Ta6CrGa intermetallic (Pm-3)
functional: DFT-PBEsol
heat of formation: -0.04 eV per atom

CaBi2O4 (calcium bismuth oxide) (R-3m)
functional: r²SCAN+rVV10
heat of formation: -1.85 eV per atom

Mg4NbRh5 (P4/mmm)
functional: DFT-r2SCAN
heat of formation: -0.52 eV per atom

HgZn4Se3STe (Pm)
functional: PET-OMat-S+D3(BJ) (machine-learned potential)
heat of formation: -0.51 eV per atom

Pd4CuNiIn6 intermetallic (I4/mmm)
functional: r²SCAN-L
remark: doubtful: it includes the strain energy of another functional's geometry
heat of formation: -0.33 eV per atom

Co4Fe2Si3Ge (Pmm2)
functional: DFT-PBEsol
heat of formation: -0.38 eV per atom

WNi5PtCu5 (Cm)
functional: SevenNet-l3i5 (machine-learned potential)
heat of formation: -0.06 eV per atom

Sn4TaS5Se5 (Cm)
functional: rVV10
heat of formation: -0.48 eV per atom

Te2As2S (R-3m), sheet, 1L
functional: rVV10
heat of formation: -0.01 eV per atom

Ta3Mo intermetallic (P4/nmm)
functional: BEEF-vdW
remark: doubtful: it includes the strain energy of another functional's geometry
heat of formation: -0.10 eV per atom

Pd8AuSn6 intermetallic (R-3)
functional: BEEF-vdW
remark: doubtful: it includes the strain energy of another functional's geometry
heat of formation: -0.35 eV per atom

Hf2ZrTaSi2 (hafnium zirconium tantalum silicide) (Fmm2)
functional: MACE-MPA-0 (machine-learned potential)
heat of formation: -0.68 eV per atom

lutetium(III) oxide (R-3c)
functional: DFT-PBEsol
heat of formation: -3.57 eV per atom
lab value: Lu2O3 (cubic, Ia-3): formation enthalpy -1878.2 kJ/mol (298 K)

Sn2Zn2P3As (C2)
functional: MACE-MPA-0 (machine-learned potential)
heat of formation: -0.20 eV per atom

PdAu5InSb (palladium gold indium antimonide) (Amm2)
functional: MS1
heat of formation: -0.14 eV per atom

TaMo intermetallic (P4mm)
functional: r²SCAN+SOC
remark: doubtful: it includes the strain energy of another functional's geometry
heat of formation: -0.17 eV per atom

MnCu2SiS4 (I-42m)
functional: DFT-PBEsol
heat of formation: -0.52 eV per atom

YTaIr2Sb2 (yttrium tantalum iridium antimonide) (Pmn2_1)
functional: PET-OMAD-S+D3(BJ) (machine-learned potential)
heat of formation: -0.71 eV per atom

AcLaTl2Se4 (P2/m)
functional: DFT-HSE06
heat of formation: -1.61 eV per atom

ZrHf2C2N (P3m1)
functional: MACE-MPA-0 (machine-learned potential)
heat of formation: -1.30 eV per atom

CaScNi2Al4 intermetallic (Amm2)
functional: PET-OMat-S (machine-learned potential)
heat of formation: -0.53 eV per atom

Ni4MnSi4Ge2 (C2)
functional: DFT-PBEsol
heat of formation: -0.23 eV per atom

Ir5InGa4 (P4/mmm)
functional: BEEF-vdW
remark: doubtful: it includes the strain energy of another functional's geometry
heat of formation: -0.31 eV per atom

Ni6PtPdCo2Fe6 (Fmm2)
functional: DFT-PBEsol
heat of formation: -0.05 eV per atom

BaCu2Al intermetallic (P6_3/mmc)
functional: DFT-HSE06
remark: doubtful: it includes the strain energy of another functional's geometry
heat of formation: -0.21 eV per atom

TaPd (P4/mmm)
functional: r²SCAN-L
remark: doubtful: it includes the strain energy of another functional's geometry
heat of formation: -0.22 eV per atom

In4B4P2SbAs5 (I-42m)
functional: DFT-r2SCAN
heat of formation: 0.06 eV per atom

YBiO4 (yttrium bismuth oxide) (P2/c)
functional: r²SCAN+D3(BJ)
heat of formation: -2.26 eV per atom

Bi3Cs3S3TeSe2 (Cm)
functional: r²SCAN+rVV10
remark: doubtful: it includes the strain energy of another functional's geometry
heat of formation: -0.90 eV per atom

Co5Cu2 intermetallic (C2/m)
functional: vdW-DF-C09
remark: doubtful: it includes the strain energy of another functional's geometry
heat of formation: 0.09 eV per atom

MgPd2Zn intermetallic (P4/mmm)
functional: PET-OMAD-S (machine-learned potential)
heat of formation: -0.64 eV per atom

Ba2In3Bi2 (C2/m)
functional: optB88-vdW
remark: doubtful: it includes the strain energy of another functional's geometry
heat of formation: -0.50 eV per atom